Computed values

[DFT-r2SCAN] Co_i in amorphous As2Se3, charge state +3, ground-state site in each structural model, averaged over models (remark: this method missed its lab check; a learned potential made the glass; charge or spin leaves the guest in some cells; the guest binds to a flaw of the glass in some cells): shortest Co–X distance (X = any atom) = 2.35 angstrom
[DFT-r2SCAN] C (Fd-3m), Co on C's site at the Lomer edge dislocation, Burgers vector 1/2⟨110⟩, line along ⟨110⟩, glide plane (001), core structure: 5/7 ring, one defect per 10.1 Å of line (remark: the crystal between the cell's cores is strongly sheared): shortest interatomic distance to Co at the core in charge state -1 = 1.82 angstrom, Löwdin charge on Co at the dislocation core in charge state -1 = 0.93 e, m_Hirshfeld(Co) at the dislocation core, q = -1 = 1.42 μB, distance from the dislocation core center to the most stable site, q = -1 = 1.4 angstrom, ΔV/V (Voronoi) of its most favorable site in the clean core (q = -1) = 29.4 %
[DFT-r2SCAN] an extra Co atom in amorphous Ge2As3Se5, charge +3, mean over cells' lowest sites (remark: this method missed its lab check; a learned potential made the glass; the guest binds to a flaw of the glass in some cells; charge or spin leaves the guest in some cells): shortest Co–X distance (X = any atom) = 2.34 angstrom